[r²SCAN+rVV10] Ir(111) slab, initially bare, with Br surface coverage of 15.7 atoms per square nanometre, reaction Br(g) → Br(surface), 0.76 nm² surface cell (remark: this method missed its lab check; a rebuilt layer, which a real surface needn't reach): mean differential reaction energy over the range from zero to this coverage = -2.26 eV
[rev-vdW-DF2] Nb_Ru defect 4.3 Å beneath the Al-terminated (100) surface of RuAl (remark: this method missed its lab check on pure metals): substitution energy E_sub (Nb on the Ru site, elemental solid reference states) = 0.50 eV